Computed values

According to HSE06, MgPt3 (Pm-3m, cubic) has a near-Fermi-level density of states (DOS, window half-width ≈ 0.2 eV) of 0.695 states/eV per atom and a mean Fermi speed of 5.494 10⁵ m/s.
At the vdW-DF level, the (100) surface of ScPd7Ga2 (I4/mmm) (8.0 Å film) shows a near-Fermi-level density of states (DOS, window half-width ≈ 0.2 eV) of 0.345 states/eV per atom.
According to HSE06, the (101) surface of Ca2LaAu2 (P4/mbm) (7.6 Å film) has a near-Fermi-level density of states (DOS, window half-width ≈ 0.2 eV) of 0.621 states/eV per atom.
At the PBEsol level, a (10-10) slab of AuCu5 (about 12 Å thick ({11-20} on the underlying hexagonal axes), with Zn for the outermost Cu) shows a near-Fermi-level density of states (DOS, window half-width ≈ 0.2 eV) of 0.379 states/eV per atom.
At the SOGGA level, a (10-10) film of FeGa2Al6 (about 12 Å thick (on the ordered crystal's own axes), with Tl for the outermost Al) shows a near-Fermi-level density of states (DOS, window half-width ≈ 0.2 eV) of 0.399 states/eV per atom, a spin polarization near the Fermi level of -1.84 % and a maximum local spin moment of 0.465 Bohr magnetons.
At the MVS level, MnFe (P-3m1, trigonal) shows a near-Fermi-level density of states (DOS, window half-width ≈ 0.2 eV) of 1.163 states/eV per atom and a mean Fermi speed of 3.161 10⁵ m/s.
At the r2SCAN level, a (001) slab of CeSbTe (about 9 Å thick, with S for the outermost Te) shows a near-Fermi-level density of states (DOS, window half-width ≈ 0.2 eV) of 1.720 states/eV per atom, a spin polarization near the Fermi level of 97.16 % and a maximum local spin moment of 1.010 Bohr magnetons.
At the PBEsol level, the (10-11) surface of ThCd2 (P6/mmm) (8.0 Å film) shows a near-Fermi-level density of states (DOS, window half-width ≈ 0.2 eV) of 0.922 states/eV per atom.
According to r2SCAN, the (110) surface of Ti2TaBi (P4/mmm) (9.8 Å film) has a near-Fermi-level density of states (DOS, window half-width ≈ 0.2 eV) of 0.856 states/eV per atom.
According to PBEsol, the (100) surface plane of MgZr3N4 (I4/mmm, tetragonal) (4.5 Å film) (remark: doubtful) has a near-Fermi-level density of states (DOS, window half-width ≈ 0.2 eV) of 0.326 states/eV per atom.
According to BLYP, a (001) slab of NbRh (about 11 Å thick, with Ta for the outermost Nb) has a near-Fermi-level density of states (DOS, window half-width ≈ 0.2 eV) of 0.751 states/eV per atom.
At the r2SCAN level, the (10-10) surface plane of ScPd4Ga2Al (R-3m, rhombohedral) (5.1 Å film) shows a near-Fermi-level density of states (DOS, window half-width ≈ 0.2 eV) of 0.350 states/eV per atom.
At the MS-PBEl level, the (100) surface plane of CeCu2Si2 (I4/mmm, tetragonal) (6.0 Å film) shows a near-Fermi-level density of states (DOS, window half-width ≈ 0.2 eV) of 1.368 states/eV per atom.
According to PBEsol, the (001) surface plane of CrIr2 (Cmcm, orthorhombic) (6.4 Å film) has a near-Fermi-level density of states (DOS, window half-width ≈ 0.2 eV) of 0.941 states/eV per atom.
According to PBEsol, the (10-10) surface plane of Mo2C (P-31m, trigonal) (13.5 Å film) has a near-Fermi-level density of states (DOS, window half-width ≈ 0.2 eV) of 0.734 states/eV per atom.
At the PBEsol level, the (110) surface plane of CaScZnGa (F-43m, cubic) (4.9 Å film) shows a near-Fermi-level density of states (DOS, window half-width ≈ 0.2 eV) of 0.730 states/eV per atom.
According to r2SCAN+rVV10, the (0001) surface plane of Sc4Pd2Ag (R-3m, rhombohedral) (14.8 Å film) has a near-Fermi-level density of states (DOS, window half-width ≈ 0.2 eV) of 0.866 states/eV per atom.
According to HSE06, the (10-10) surface plane of IrGa2 (P-62m, hexagonal) (6.1 Å film) (remark: doubtful) has a near-Fermi-level density of states (DOS, window half-width ≈ 0.2 eV) of 0.430 states/eV per atom.
According to r2SCAN+rVV10, the (11-20) surface of Zr2TaSiC4 (P3m1) (8.5 Å film) has a near-Fermi-level density of states (DOS, window half-width ≈ 0.2 eV) of 0.259 states/eV per atom.
According to HSE06+D3(BJ), a 2D sheet of NbTe3 (Cmcm, orthorhombic) (2 layers) has a near-Fermi-level density of states (DOS, window half-width ≈ 0.2 eV) of 0.274 states/eV per atom.
According to PBEsol, SrAl2H2 (P-3m1, trigonal) has a near-Fermi-level density of states (DOS, window half-width ≈ 0.2 eV) of 0.057 states/eV per atom.
At the PBEsol level, a (100) slab of MgZrSb (about 11 Å thick (on the ordered crystal's own axes), with Zn for the outermost Mg) shows a near-Fermi-level density of states (DOS, window half-width ≈ 0.2 eV) of 0.451 states/eV per atom.
According to r2SCAN, MnCo5Ga4 (P4/mmm, tetragonal) (remark: doubtful) has a near-Fermi-level density of states (DOS, window half-width ≈ 0.2 eV) of 0.356 states/eV per atom, a spin polarization near the Fermi level of 12.71 % and a maximum local spin moment of 3.357 Bohr magnetons.
According to PBEsol, the (101) surface of MoCuAl4 (P4/mmm) (10.1 Å film) has a near-Fermi-level density of states (DOS, window half-width ≈ 0.2 eV) of 0.655 states/eV per atom.
According to PBEsol, a (10-11) slab of IrRh2In4 (about 8 Å thick (on the ordered crystal's own axes), with Al for the outermost In) has a near-Fermi-level density of states (DOS, window half-width ≈ 0.2 eV) of 0.518 states/eV per atom.
At the r2SCAN level, the (110) surface of Ag4Al3 (C2/m) (8.3 Å film) (remark: doubtful) shows a near-Fermi-level density of states (DOS, window half-width ≈ 0.2 eV) of 0.271 states/eV per atom.
According to LDA, fluorite-type PtSn2 (Fm-3m, cubic) has a near-Fermi-level density of states (DOS, window half-width ≈ 0.2 eV) of 0.358 states/eV per atom and a mean Fermi speed of 8.793 10⁵ m/s.
According to r2SCAN, a (10-11) slab of Fe3AlGe (about 8 Å thick (on the ordered crystal's own axes), with Zn for the outermost Al) has a near-Fermi-level density of states (DOS, window half-width ≈ 0.2 eV) of 0.616 states/eV per atom, a spin polarization near the Fermi level of -28.40 % and a maximum local spin moment of 2.840 Bohr magnetons.
According to r2SCAN+rVV10, the (100) surface plane of TaCo4Al3 (I4/mmm, tetragonal) (4.1 Å film) has a near-Fermi-level density of states (DOS, window half-width ≈ 0.2 eV) of 0.519 states/eV per atom, a spin polarization near the Fermi level of -36.28 % and a maximum local spin moment of 1.166 Bohr magnetons.
According to PBEsol, the (10-10) surface plane of Ag5Al (P-62m, hexagonal) (17.1 Å film) has a near-Fermi-level density of states (DOS, window half-width ≈ 0.2 eV) of 0.316 states/eV per atom.
According to r2SCAN, La3Ni4Ga2 (C2/m, monoclinic) has a near-Fermi-level density of states (DOS, window half-width ≈ 0.2 eV) of 0.748 states/eV per atom.
According to r2SCAN, the (11-20) surface plane of Sc2AsS (R-3m, rhombohedral) (3.7 Å film) has a near-Fermi-level density of states (DOS, window half-width ≈ 0.2 eV) of 0.657 states/eV per atom.